compound  symmetry  system  functional  remark  result
Al<sub>2</sub>GaGeLa<sub>2</sub>  P-6m2, #187  -  HSEsol  -  density of states within about 0.2 eV of the Fermi level 0.350 states/eV per atom
InNi<sub>2</sub>Pd  P4/mmm, #123  +2% biaxial strain parallel to (001)  DFT (r2SCAN)  -  density of states within about 0.2 eV of the Fermi level 0.757 states/eV per atom; mean Fermi velocity 2.918 10⁵ m/s; spin polarisation near the Fermi level -64.60 %; largest spin moment on one atom 0.411 μB; energy relative to the unstrained cell 5.353 meV/atom; mean in-plane stress, positive in tension 2.995 GPa
C2GeSi  R3m  -2% biaxial strain in the (0001) plane  rev-vdW-DF2  -  density of states within about 0.2 eV of the Fermi level 0.219 states/eV per atom; energy relative to the unstrained cell 12.69 meV/atom; mean in-plane stress, positive in tension -8.538 GPa
Hf<sub>2</sub>Mn<sub>3</sub>Ni  R-3m, #166  -  DFT (PBEsol)  -  density of states within about 0.2 eV of the Fermi level 0.986 states/eV per atom
Au<sub>3</sub>Co  Pm-3m, #221  with the lattice vectors of CoPt<sub>3</sub>  MN15-L  -  density of states within about 0.2 eV of the Fermi level 0.438 states/eV per atom; mean Fermi velocity 5.532 10⁵ m/s; largest spin moment on one atom 2.210 μB
B<sub>4</sub>CrMoNb<sub>4</sub>  P4/m, #83  -  DFT-LDA  -  density of states within about 0.2 eV of the Fermi level 0.331 states/eV per atom
Al<sub>4</sub>Ni<sub>5</sub>W  P4/mmm, #123  -  DFT (PBEsol)  -  density of states within about 0.2 eV of the Fermi level 0.592 states/eV per atom
GeC  P3m1  -2% biaxial strain in the (0001) plane  GFN1-xTB (tight binding)  doubtful: it relaxed to a cell whose proportions differ from the given one's by over 8%  density of states within about 0.2 eV of the Fermi level 0.206 states/eV per atom; energy relative to the unstrained cell 12.78 meV/atom; mean in-plane stress, positive in tension -7.987 GPa
Rb4KNaAs2  P-6m2  -  DFT-LDA  -  density of states within about 0.2 eV of the Fermi level 0.568 states/eV per atom
C<sub>2</sub>NbSi  R3m, #160  -  r2SCAN+rVV10  -  density of states within about 0.2 eV of the Fermi level 0.494 states/eV per atom; mean Fermi velocity 3.245 10⁵ m/s
LaSb  P4/mmm  -  OFR2  -  density of states within about 0.2 eV of the Fermi level 0.623 states/eV per atom; mean Fermi velocity 3.452 10⁵ m/s
SnCu2SbBi2  Cm  -  AM05  -  density of states within about 0.2 eV of the Fermi level 0.335 states/eV per atom
Ag<sub>4</sub>Ge<sub>3</sub>Sr  P4/mmm, #123  with the lattice vectors of SrZn<sub>4</sub>Ge<sub>3</sub>  optB88-vdW  -  density of states within about 0.2 eV of the Fermi level 0.366 states/eV per atom
Cu<sub>5</sub>Ge  R32, #155  uniaxial strain ε = +1.5% along [11-20]  hybrid DFT (HSE06)  -  density of states within about 0.2 eV of the Fermi level 0.230 states/eV per atom; energy relative to the unstrained cell 0.875 meV/atom; uniaxial stress, positive in tension 1.367 GPa
NbCrN  P4/nmm  +1% uniaxial strain along [110]  r2SCAN+rVV10  -  density of states within about 0.2 eV of the Fermi level 0.370 states/eV per atom
BiCeTe  P4/nmm, #129  -4.5% (100) biaxial strain, out-of-plane dimension fixed  DFT (PBEsol)  doubtful  density of states within about 0.2 eV of the Fermi level 2.840 states/eV per atom
In<sub>3</sub>Ni<sub>2</sub>  P-3m1, #164  uniaxially strained by +1.5% along [11-20], zero transverse strain  DFT (PBEsol)  -  density of states within about 0.2 eV of the Fermi level 0.343 states/eV per atom; energy relative to the unstrained cell 1.946 meV/atom; uniaxial stress, positive in tension 2.421 GPa
AgHfNb  I4mm, #107  with the lattice vectors of HfZrAg  hybrid DFT (HSE06)  -  density of states within about 0.2 eV of the Fermi level 1.054 states/eV per atom; mean Fermi velocity 3.913 10⁵ m/s
Ge<sub>2</sub>HgS<sub>4</sub>Sn  Cmmm, #65  -  hybrid DFT (HSE06)  -  density of states within about 0.2 eV of the Fermi level 0.078 states/eV per atom
Co<sub>2</sub>MnPb  Fm-3m, #225  uniaxial strain ε = +1.5% along [001]  MS-B86bl  -  density of states within about 0.2 eV of the Fermi level 0.578 states/eV per atom; mean Fermi velocity 4.128 10⁵ m/s; spin polarisation near the Fermi level 2.37 %; largest spin moment on one atom 3.506 μB; energy relative to the unstrained cell 1.023 meV/atom; uniaxial stress, positive in tension 1.734 GPa
C<sub>3</sub>Hf<sub>2</sub>Mo<sub>2</sub>  R-3m, #166  -  r2SCAN+rVV10  -  density of states within about 0.2 eV of the Fermi level 0.504 states/eV per atom
ordered Zr<sub>0.25</sub>Ti<sub>0.75</sub>N  Cmmm, #65  -  WC  -  density of states within about 0.2 eV of the Fermi level 0.407 states/eV per atom
Pt2AgAuGa4  Pm  -1% biaxial strain in the (010) plane  optB88-vdW  -  density of states within about 0.2 eV of the Fermi level 0.287 states/eV per atom
Zr4CrC2N3  I4mm  -  HSEsol  not the ground state  density of states within about 0.2 eV of the Fermi level 0.186 states/eV per atom; spin polarisation near the Fermi level 0.51 %; largest spin moment on one atom 2.595 μB